indium(II) sulfide, 2D sheet, two monolayers stacked with a 180° twist, sulfur above sulfur by PBE+D3(BJ) => electron affinity χ 4.64 eV
gallium monoselenide, 2D sheet by LDA => electron affinity χ 3.90 eV
WSeTe, 2D sheet, bilayer, parallel stacking, Te over Se by rev-vdW-DF2 (remark: doubtful) => electron affinity χ 4.67 eV
MoS2, sheet, two layers, turned 180°, S over Mo by MS2 => electron affinity χ 4.32 eV